DFT results

fluorite-type cobalt disilicide (Fm-3m, cubic), In at infinite dilution by r2SCAN -> ΔH_sol(In) 1.87 eV, ΔH_sol(In) at saturation 1.87 eV, ΔV_rel(In) 10.6 Å^3, binding energy of the indium–vacancy complex 0.91 eV
TaVB3 (Cmcm), dilute In solute by r2SCAN -> ΔH_sol(In) 3.36 eV, ΔH_sol(In) at saturation 3.36 eV, ΔV_rel(In) 7.2 Å^3
HfGe (Pnma, orthorhombic), In at infinite dilution by r2SCAN -> ΔH_sol(In) 1.21 eV, ΔH_sol(In) at saturation 1.21 eV, ΔV_rel(In) 8.1 Å^3
iron digermanide (FeGe₂) (I4/mcm, tetragonal), In at infinite dilution by r2SCAN -> ΔH_sol(In) 0.30 eV, ΔH_sol(In) at saturation 0.30 eV, ΔV_rel(In) 7.4 Å^3
Hf₅N₂ (C2/c, monoclinic), In at infinite dilution by r2SCAN -> ΔH_sol(In) 1.32 eV, ΔH_sol(In) at saturation 1.93 eV, ΔV_rel(In) 0.6 Å^3
CrB-type YGe (Cmcm, orthorhombic), In at infinite dilution by r2SCAN -> ΔH_sol(In) 0.07 eV, ΔH_sol(In) at saturation 0.36 eV, ΔV_rel(In) 10.5 Å^3
ScZr₅N₄ (C2/m, monoclinic), In at infinite dilution by r2SCAN -> ΔH_sol(In) 1.89 eV, ΔH_sol(In) at saturation 2.81 eV, ΔV_rel(In) -0.6 Å^3
Ti₄AlC₃ (P6₃/mmc, hexagonal), In at infinite dilution by r2SCAN -> ΔH_sol(In) -0.38 eV, ΔH_sol(In) at saturation 0.03 eV, ΔV_rel(In) 3.6 Å^3
Hf₃Co (Cmcm, orthorhombic), In at infinite dilution by r2SCAN -> ΔH_sol(In) -0.27 eV, ΔH_sol(In) at saturation 0.47 eV, ΔV_rel(In) -1.1 Å^3
Zr3C (R-3m), dilute In solute by r2SCAN -> ΔH_sol(In) -1.71 eV, ΔH_sol(In) at saturation -0.52 eV, ΔV_rel(In) -1.9 Å^3